Simulation summary

Calculations on CsCl-type NiMn (4 GPa) with revPBE yield a Fermi-level density of states of 0.785 states/eV per atom, a Fermi velocity averaged over the Fermi surface of 3.494 10⁵ m/s, a spin polarization P close to the Fermi level of -70.44 % and a highest spin magnetic moment among all atomic sites of 3.364 μB.
Calculations on InBN2 (I-42d) with DFT-LDA (remark: doubtful) yield a hole eff. mass (directional harmonic avg.) of 0.863 mₑ.
Calculations on tetragonal LaSc (P4/mmm) (+2% (001) biaxial strain, out-of-plane dimension fixed) with DFT (PBEsol) yield a lowest zone-center optical phonon frequency (negative if imaginary) of 157.1 cm^-1.
Calculations on a sheet of HfSn3Se6S2 with optB86b-vdW yield an ionization potential (IP) of 6.19 eV.